Calculated properties

* AgP15 (P-1, No. 2): r²SCAN+rVV10 rms displacement of Ag along the a axis at 298 K 0.157 angstrom, √⟨u_b²⟩ of Ag at 298 K 0.143 angstrom, rms displacement of Ag along c at 298 K 0.143 angstrom, rms displacement of P along the a axis at 298 K 0.111 angstrom, √⟨u_b²⟩ of P at 298 K 0.102 angstrom, rms displacement of P along c at 298 K 0.118 angstrom
* ZnSc2Se4 (Fd-3m, No. 227): HSE06 + SOC intrinsic electron or hole concentration at 600 K 6e+15 per cm³, intrinsic electron or hole concentration at 900 K 1.9e+17 per cm³
* 57R-SiC (R3m): r2SCAN optical dielectric constant 6.61, vibrational part of the static dielectric constant 3.32, index of refraction (n) 2.57, refractive index anisotropy (Δn) 0.037, reflectance R (hν < E_g) 0.193, electronic part of the polarisability (α_el) 3.21 Å³ per formula unit; vs measured: SiC (hexagonal (moissanite), P63mc): refractive index = 2.65 (single crystal); SiC (phase not stated): electronic permittivity = 6.5, size of the birefringence = 0.043 (single crystal, at 589 nm)
* K2VBr2F4 (Fmmm, No. 69): r²SCAN+U specific heat capacity at constant volume c_V (T = 298 K) 0.551 J g⁻¹ K⁻¹